Simulation summary

According to PBEsol ΔSCF on r²SCAN+rVV10 geometries, a surface Cu atom (bonded to 9 Cu, and to N of the adsorbate; 0.1 Å above the adsorbate-free surface's top heavy atom) beside intact adsorbed aniline on bare Cu(111) (coverage 1.14 per nm²) (remark: its lab check passed, but had no case like this) has a core-level Cu 2p3/2 binding energy (from the Fermi level, calibrated to one measured line) of 932.55 eV and a core-level Cu 2p3/2 binding-energy shift (relative to the substrate's own line) of -0.26 eV.